First-principles data

When a neutral Zr vacancy in CuZrI₆ (C2) (32-atom cell, from the pure elements) is calculated with BEEF-vdW (remark: doubtful: it includes the strain energy of another functional's geometry), the E_f is 5.99 eV.
When a neutral Na vacancy in post-perovskite NaZnF₃ (30-atom cell, from the pure elements) is calculated with r2SCAN+rVV10 (remark: doubtful: it includes the strain energy of another functional's geometry), the E_f is 6.21 eV.